Crystal  Symmetry  System  experiment  Theory  Remark  Result
AgBiS$_{2}$  #164  -  -  r²SCAN+rVV10  -  total magnetic moment per atom 0.00 μB/atom
Hf$_{4}$Ta$_{4}$GeSi$_{8}$As$_{3}$SeS$_{3}$  #99  -  -  r²SCAN  -  enthalpy of formation -0.85 eV per atom
Pd2Th5O12  Cmmm  -  -  r²SCAN  -  mean atomic volume 14.2 Å³ per atom
Ir$_{3}$PdSn$_{4}$  #14  -  -  LDA  -  total magnetic moment per atom 0.00 μB/atom
YCl$_{2}$  #194  -  -  r²SCAN+D4  -  ρ 3.41 g/cm3; decomposition energy (negative if stable) 30 meV/atom
Ba$_{4}$Cu$_{5}$Ag  #11  -  -  r²SCAN  -  mean atomic volume 29.0 Å³ per atom
Ir$_{3}$B  #194  (0001) facet  -  r²SCAN  -  surface energy σ 2.35 J m⁻²
Na$_{2}$NbSbO$_{6}$  #146  -  -  r²SCAN  -  mean atomic volume 12.9 Å³ per atom
TlYO$_{3}$  #73  -  -  HSE06  -  total magnetic moment per atom 0.00 μB/atom
Zr2TiO6  P42/mnm  -  -  the study of doping limits (r²SCAN, against HSE06's band edges)  -  n-type doping limit below the CBM 0.09 eV
Hf4TlGaPbN2  P3m1  -  -  r²SCAN  -  ρ 12.71 g/cm3; decomposition energy (negative if stable) 173 meV/atom; cohesive energy 5.64 eV per atom; DOS at E$_{F}$ 0.35 per eV per atom
Li$_{2}$MgZrO$_{4}$  #44  -  -  HSE06  -  calculated smallest valence-to-conduction band separation at the same k-point 5.03 eV; bandgap calculated with spin–orbit coupling (SOC) 4.78 eV
ZnCo$_{2}$N$_{2}$  #164  (10$\bar{1}$3) facet, spin polarization neglected  -  r²SCAN  perhaps lowered by a distortion  surface energy σ 0.91 J m⁻²
MgTa$_{2}$O$_{6}$  #60  (110) facet  -  r²SCAN  -  VBM depth below vacuum 7.96 eV
Na$_{4}$GaVN$_{4}$  #5  -  -  r²SCAN  -  mean atomic volume 13.5 Å³ per atom
MoO$_{3}$  #173  -  MoO3 (α, orthorhombic): band gap = 3.0 eV (bulk, approximate value)  HSE06  -  calculated band gap E$_{g}$ 3.38 eV
K$_{2}$MgSe$_{2}$  #72  (010) facet  -  r²SCAN+rVV10  -  surface energy σ 0.28 J m⁻²
MgFe2O4  R-3m  -  MgFe2O4 (magnesioferrite, Fd-3m): formation enthalpy = -1440 kJ/mol (298 K)  r²SCAN+U  -  enthalpy of formation -2.00 eV per atom
Ga$_{4}$SbAs$_{3}$  #156  (11$\bar{2}$1) facet  -  r²SCAN+rVV10  -  surface energy σ 0.72 J m⁻²
Mg$_{3}$Ni$_{3}$Al$_{2}$  #166  (10$\bar{1}$0) facet, spin polarization neglected  -  r²SCAN  -  surface energy σ 1.51 J m⁻²
Sc$_{3}$MgN  #221  (110) facet  -  r²SCAN+rVV10  -  surface energy σ 1.99 J m⁻²
K2SrCu2Ge2Se6  C2  -  -  r²SCAN+rVV10  -  ρ 4.19 g/cm3; decomposition energy (negative if stable) 33 meV/atom; cohesive energy 3.69 eV per atom
Cs$_{3}$LiAgCuTeS$_{2}$  #11  -  -  HSE06+D3  -  mean atomic volume 27.4 Å³ per atom
ZnSi$_{2}$CN$_{2}$  #186  (21$\bar{3}$0) facet  -  r²SCAN+rVV10  -  surface energy σ 2.66 J m⁻²